Formula	Symmetry	Functional	Spectral reflectance R(λ) at 450 nm [%]	Spectral reflectance R(λ) at 550 nm [%]	Spectral reflectance R(λ) at 633 nm [%]	Spectral reflectance R(λ) at 650 nm [%]
Ba-Ir-Pt-Au compound Ba8IrPt2Au	#65	r2SCAN	25	43	51	53
Cu-In-Sn compound CuInSn4	#15	r2SCAN	80	80	81	81
Mg-Cu-In compound Mg6CuIn	#139	r2SCAN	87	88	87	87
LaMg10Pd2	Fmmm	r2SCAN	61	70	72	72
lanthanum gold gallium nitride (La4AuGaN)	#63	r2SCAN	51	48	52	52
Mg-Au-Zn compound Mg3Au2Zn2	#65	r2SCAN	74	80	82	82
ordered Hf2Ge0.5Si0.5	#97	r2SCAN	44	46	47	48
Ca2La2Ir	P4/mmm	r2SCAN	44	55	59	58
Zr-Cu-Zn compound ZrCu2Zn	#216	r2SCAN	44	38	50	51
lanthanum scandium copper germanide (La2ScCu3Ge4)	#115	r2SCAN	52	53	50	51
platinum selenide (Pt3Se4)	#227	r2SCAN	47	56	54	56
nickel tin sulfide (NiSnS)	#29	r2SCAN	50	54	55	55
Ba-Sr-Pd compound Ba2SrPd2	#127	r2SCAN	43	50	45	45
Y-Ir-Al compound Y4IrAl	#216	r2SCAN	56	52	45	45
PdCuGa	C2/m	r2SCAN	46	57	61	62
Fe-Zn-Al compound Fe2ZnAl3	#123	r2SCAN	47	52	53	52
Sc2Ni12P7	P-6	r2SCAN	41	47	48	48
Sm-Au-Al compound SmAu3Al7	#167	r2SCAN	57	58	59	59
Sc-Co-Au compound Sc5Co2Au	#140	r2SCAN	55	56	58	58
Mg-Ag-Au compound Mg2Ag5Au	#55	r2SCAN	71	74	90	92
lanthanum tin selenide (La2SnSe)	#141	r2SCAN+rVV10	34	36	34	34
ZrNb3V8	P3m1	r2SCAN	61	65	64	64
La-Ni-Bi compound La3Ni3Bi	#176	r2SCAN	49	51	51	51
Ta-Pd-Al compound Ta2Pd9Al	#123	r2SCAN	61	64	60	60